We ran DFT (r2SCAN) on cleavage along the (111) plane of Cu3Pt (#221) (L1_2 phase) (remark: this method missed its lab check; leaves out plastic flow and lattice trapping) and found that its Griffith mode-I fracture toughness (lowest over the crack front's directions) is 0.78 MPa m^0.5 and its Griffith mode-I fracture toughness (highest over the crack front's directions) is 0.80 MPa m^0.5.